DFT results

GaAl₂B₂N₅ (space group R3m), -0.75% biaxial strain parallel to (0001); r2SCANh; computed lowest direct band-gap energy E_dir 4.929 eV